- RbLiSe [P4/nmm], carriers: holes: hybrid DFT (HSE06) least vertical distance from the holes' band to the next, near its edge, in HSE06 0.15 eV